Simulation summary

We ran hybrid DFT (HSE06) on the Zn_Ge defect (next to 3 Hf and 6 Rh) in HfRhGe in #157 (1 of 9 replaced) and found that its DOS near EF (about ±0.4 eV) is 0.410 states/eV per atom. When the Ga_Ni defect (next to 3 Co, 3 Cu and 6 Ni) in CoNiCu2 in #156 (doped with 12.5% gallium) is calculated with r2SCAN+rVV10, the DOS near EF (about ±0.4 eV) is 0.601 states/eV per atom, the electron spin polarization in an energy window around EF is -39.01 %, the net μ_spin per cell is 16.27 μB and the maximum site-projected spin moment is 1.921 μB. We ran MS-PBEl on Ir3RhIn4 in I4/mmm and found that its DOS near EF (about ±0.4 eV) is 0.477 states/eV per atom. We ran r2SCAN+SOC on Nb2Pd9Bi in #123 and found that its DOS near EF (about ±0.4 eV) is 0.661 states/eV per atom. We ran hybrid DFT (HSE06) on PdAuAgIn in #131 and found that its DOS near EF (about ±0.4 eV) is 0.296 states/eV per atom. We ran DFT (r2SCAN) on the Zn_Ag defect in TiAg2Al9 in #123 (1 of 8 replaced) and found that its DOS near EF (about ±0.4 eV) is 0.386 states/eV per atom. When the La_In defect in indium in #229 (1 of 32 replaced) is calculated with DFT-PBEsol (remark: doubtful), the DOS near EF (about ±0.4 eV) is 0.528 states/eV per atom. We ran hybrid DFT (HSE06) on Nb14WFe in #123 and found that its DOS near EF (about ±0.4 eV) is 0.938 states/eV per atom. We ran DFT (r2SCAN) on Ga substituting for Al (site 2 of 2) in Fe4Al3Ge in P4/mmm (1 in 12) (remark: doubtful: the cell isn't fully relaxed) and found that its DOS near EF (about ±0.4 eV) is 0.710 states/eV per atom, its electron spin polarization in an energy window around EF is -22.29 %, its net μ_spin per cell is 16.81 μB and its maximum site-projected spin moment is 2.542 μB. We ran DFT (r2SCAN) on the neutral Al_Hf defect in HfAlC2 in #123 (calculated in a cell of 32 atoms) and found that its DOS near EF (about ±0.4 eV) is 0.497 states/eV per atom. We ran r2SCAN+rVV10 on the Mg_Si defect (9-fold site) in pentaniobium trisilicide in #69 (1 of 12 replaced) and found that its DOS near EF (about ±0.4 eV) is 0.354 states/eV per atom. When In substituting for Ir in La2RuIr3 in P63/mmc (5.56% In) is calculated with hybrid DFT (HSE06), the DOS near EF (about ±0.4 eV) is 0.457 states/eV per atom. We ran DFT-PBEsol on the Pb_Sb defect (9-fold site) in CaCo6Sb4 in #187 (1 of 12 replaced) and found that its DOS near EF (about ±0.4 eV) is 0.875 states/eV per atom and its electron spin polarization in an energy window around EF is -8.02 %. When YCuAl in #189 is calculated with hybrid DFT (HSE06), the DOS near EF (about ±0.4 eV) is 0.436 states/eV per atom. When Te substituting for P in Sr2Pd4PSb3 in P-4m2 (1 in 4) is calculated with r2SCAN+rVV10+SOC, the DOS near EF (about ±0.4 eV) is 0.455 states/eV per atom. We ran DFT (r2SCAN) on TaW2Mo in #99 and found that its DOS near EF (about ±0.4 eV) is 0.415 states/eV per atom. When Y2AgSn in #123 is calculated with HISS, the DOS near EF (about ±0.4 eV) is 0.581 states/eV per atom, the polycrystalline shear modulus in the Voigt-Reuss-Hill approximation is 33.59 GPa, the E_Hill is 86.56 GPa, the single-crystal elastic constant C11 is 109.7 GPa, the single-crystal elastic constant C12 is 38.48 GPa and the single-crystal elastic constant C13 is 55.24 GPa. When CoAg2CuSn4 in #10 is calculated with DFT (LDA), the DOS near EF (about ±0.4 eV) is 0.530 states/eV per atom. When Mn3Al9Ga in #12 (middle impurity pair) is calculated with hybrid DFT (HSE06), the DOS near EF (about ±0.4 eV) is 0.323 states/eV per atom, the electron spin polarization in an energy window around EF is -15.35 %, the net μ_spin per cell is 13.69 μB and the maximum site-projected spin moment is 3.002 μB. When the neutral O_i defect in PtPd8 in #139 (calculated in a cell of 27 atoms) is calculated with hybrid DFT (HSE06), the DOS near EF (about ±0.4 eV) is 1.010 states/eV per atom. We ran DFT-PBEsol on the neutral V_Ir defect in TiMo5Ir2 in #115 (calculated in a cell of 32 atoms) and found that its DOS near EF (about ±0.4 eV) is 0.990 states/eV per atom. We ran DFT-PBEsol on the As_Ge defect in YFe2Ge2 in #139 (doped with 10% arsenic) and found that its DOS near EF (about ±0.4 eV) is 0.942 states/eV per atom, its electron spin polarization in an energy window around EF is -19.62 % and its maximum site-projected spin moment is 0.629 μB. When the neutral Zn_Al defect (13-fold site) in RhZn2Al6 in #157 (calculated in a cell of 27 atoms) is calculated with DFT-PBEsol, the DOS near EF (about ±0.4 eV) is 0.364 states/eV per atom. We ran vdW-DF-C09 on CaCo4In6 in I-42m and found that its DOS near EF (about ±0.4 eV) is 0.962 states/eV per atom, its electron spin polarization in an energy window around EF is -41.79 % and its maximum site-projected spin moment is 0.966 μB.